Within HSE06, a neutral Sn self-interstitial in SnSi13 (Imm2, orthorhombic) (28-site supercell) is found to have a computed highest occupied to lowest unoccupied eigenvalue gap of 0.000 eV. Sb on the S site (site 1 of 3) in Zn8S3Se4Te (Pm, monoclinic) (1 of 6 replaced) was studied in RS-DDH, where its computed highest occupied to lowest unoccupied eigenvalue gap equals 0.000 eV. A substitutional Pb dopant in hexagonal-diamond Ge (1 of 48 replaced) was studied in LDA, where its computed highest occupied to lowest unoccupied eigenvalue gap equals 0.000 eV. Ta2In2CO7 (P1, triclinic) (distant pair) was studied in HSE06, where its computed highest occupied to lowest unoccupied eigenvalue gap equals 1.715 eV. Al substituting for Ge (site 6 of 9) in Ge9Si7 (R3m) (1 in 27) was studied in LDA, where its computed highest occupied to lowest unoccupied eigenvalue gap equals 0.000 eV. Within DD-r²SCANH, N substituting for O (site 2 of 4) in KB2TaO6 (Pmn21) (1 in 24) is found to have a computed highest occupied to lowest unoccupied eigenvalue gap of 4.297 eV, a M_tot per cell of 1 μB and a maximum atom-resolved spin moment of 0.708 μB. Within DSH, Nb on the Ti site in TiHf2SiC4 (P3m1, trigonal) (1 of 4 replaced) is found to have a computed highest occupied to lowest unoccupied eigenvalue gap of 0.000 eV and a maximum atom-resolved spin moment of 0.033 μB. Within HSE06, Rh on the Ru site in Ru2LaBa3O9 (P63/mmc, hexagonal) (1 of 4 replaced) (remark: doubtful) is found to have a computed highest occupied to lowest unoccupied eigenvalue gap of 0.631 eV. A neutral Sb vacancy (next to 4 In) in InAl2As2Sb (P3m1) (48-atom cell) was studied in HSE06, where its computed highest occupied to lowest unoccupied eigenvalue gap equals 0.000 eV. Within optB86b-vdW, a neutral Sb vacancy (site 5 of 7) in In5Al2Sb7 (P1) (42-atom cell) is found to have a computed highest occupied to lowest unoccupied eigenvalue gap of 0.000 eV. Within HSE06, Ag substituting for Cd in BaCaCdSb2 (Cmc21) (1 in 6) is found to have a computed highest occupied to lowest unoccupied eigenvalue gap of 0.000 eV. Within HSE06, In on the Zn site (site 6 of 6) in Zn3HgS3Se (P3m1, trigonal) (1 of 18 replaced) is found to have a computed highest occupied to lowest unoccupied eigenvalue gap of 0.000 eV. Within RS-DDH, In on the Tl site in TlAgCs2F6 (Fm-3m, cubic) (1 of 4 replaced) is found to have a computed highest occupied to lowest unoccupied eigenvalue gap of 3.266 eV. Within DSH, Ta substituting for Se in AgAlSe2O8 (C2/m) (1 in 8) is found to have a computed highest occupied to lowest unoccupied eigenvalue gap of 3.153 eV, a M_tot per cell of 1 μB and a maximum atom-resolved spin moment of 0.574 μB. Within PBEsol, a neutral Sb antisite on the Pt site in PtSiSb (Pbca, orthorhombic) (24-site supercell) is found to have a computed highest occupied to lowest unoccupied eigenvalue gap of 0.000 eV. Within HSE06, a neutral As antisite on the Ga site (site 6 of 8) in Ga8P2As3Sb3 (Pm, monoclinic) (32-site supercell) is found to have a computed highest occupied to lowest unoccupied eigenvalue gap of 0.000 eV.